Compound & Space group & Case & Functional & Remark & Result \\
\hline
AgAuMgLa & No. 160 & - & HSE06 hybrid DFT & - & DOS within ~0.2 eV of EF 0.601 states/eV per atom; average Fermi velocity 5.924 10⁵ m/s \\
Co2CaSiSb & No. 107 & - & HISS & - & DOS within ~0.2 eV of EF 0.198 states/eV per atom \\
Co4Fe & No. 166 & - & PBEsol+SOC & - & DOS within ~0.2 eV of EF 1.089 states/eV per atom; max. atomic spin moment ms 2.441 Bohr magnetons; largest single-atom μ_orb (magnitude) 0.076 Bohr magnetons \\
Y3NiZn2Al3 & P-62m & - & TM & - & DOS within ~0.2 eV of EF 0.647 states/eV per atom \\
Al5Mg & No. 1 & - & r2SCAN meta-GGA & - & DOS within ~0.2 eV of EF 0.371 states/eV per atom \\
nickel disilicide & No. 225 & (110) in-plane biaxial strain of -2.25% & vdW-DF3-opt2 & - & DOS within ~0.2 eV of EF 0.294 states/eV per atom; average Fermi velocity 6.546 10⁵ m/s; elastic strain energy 9.989 meV/atom; average in-plane normal stress (+ tensile, − compressive) -5.419 GPa \\
VCu2TeS3 & No. 8 & (001) in-plane biaxial strain of -0.75% & r²SCAN+D3(BJ) & - & DOS within ~0.2 eV of EF 0.556 states/eV per atom; elastic strain energy 0.676 meV/atom; average in-plane normal stress (+ tensile, − compressive) -0.657 GPa \\
NbMo3 & P4/mmm & - & DFT-LDA & - & DOS within ~0.2 eV of EF 0.542 states/eV per atom \\
CoHf3 & No. 123 & - & DFT-LDA & - & DOS within ~0.2 eV of EF 1.076 states/eV per atom; average Fermi velocity 3.128 10⁵ m/s \\
ZnInAs2 & No. 10 & at the lattice parameters of InAuAs2 & DFT-LDA & - & DOS within ~0.2 eV of EF 0.442 states/eV per atom; average Fermi velocity 7.171 10⁵ m/s \\
Ni4Pt3Co & No. 123 & - & DFT (PBEsol) & - & DOS within ~0.2 eV of EF 1.419 states/eV per atom; spin polarization near the Fermi level -55.65 %; Hill shear modulus 104.2 GPa; E_VRH 274.1 GPa; second-order elastic constant C11 413.7 GPa; second-order elastic constant C12 150.7 GPa \\
PbFe2Ti & No. 225 & - & DFT (PBEsol) & - & DOS within ~0.2 eV of EF 0.402 states/eV per atom; average Fermi velocity 1.594 10⁵ m/s; Hill shear modulus 91.02 GPa; E_VRH 235.6 GPa; second-order elastic constant C11 306.2 GPa; second-order elastic constant C12 132.9 GPa \\
SnZrTiC & No. 186 & - & HSE06 hybrid DFT & - & DOS within ~0.2 eV of EF 0.331 states/eV per atom \\
niobium(II) sulfide & No. 194 & wurtzite input cell & DFT-LDA & doubtful & DOS within ~0.2 eV of EF 1.057 states/eV per atom \\
PtTiSSe3 & No. 6 & (100) in-plane biaxial strain of +1.5%, no out-of-plane cell relaxation & rVV10 & - & DOS within ~0.2 eV of EF 0.116 states/eV per atom; elastic strain energy 4.649 meV/atom; average in-plane normal stress (+ tensile, − compressive) 2.215 GPa \\
Sc3S4 & No. 139 & - & BEEF-vdW & - & DOS within ~0.2 eV of EF 0.303 states/eV per atom \\
Mo2Ag2Cu & I4mm & at 4 GPa & r²SCAN+SOC & - & DOS within ~0.2 eV of EF 0.635 states/eV per atom \\
Rh4VTa3 & No. 139 & - & r²SCAN+rVV10 & - & DOS within ~0.2 eV of EF 0.842 states/eV per atom \\
PtCu2Al4 & Cmmm & - & r2SCAN meta-GGA & - & DOS within ~0.2 eV of EF 0.178 states/eV per atom; Hill shear modulus 76.90 GPa; E_VRH 195.3 GPa; ν_VRH 0.270; speed of sound (longitudinal, polycrystalline) 5.896 km s⁻¹; polycrystalline transverse sound velocity 3.309 km s⁻¹ \\
Ru2MgGe2 & No. 139 & - & LAK & - & DOS within ~0.2 eV of EF 0.190 states/eV per atom \\
MgSnCu3Ag & R3m & - & optB86b-vdW & - & DOS within ~0.2 eV of EF 0.162 states/eV per atom \\
SnLaO & No. 129 & - & r2SCAN meta-GGA & - & DOS within ~0.2 eV of EF 0.227 states/eV per atom; directionally averaged bare plasma frequency 4.435 eV; in-plane Drude plasma frequency 5.370 eV; Drude ħω_p (c-axis component) 1.149 eV; (ρλ)_avg over directions 25.39 10⁻¹⁶ Ω m²; basal-plane ρλ 17.96 10⁻¹⁶ Ω m² \\
InAgSb & No. 69 & - & SG4 & - & DOS within ~0.2 eV of EF 0.419 states/eV per atom \\
bismuth oxytelluride & No. 139 & - & DFT-LDA & - & DOS within ~0.2 eV of EF 0.056 states/eV per atom \\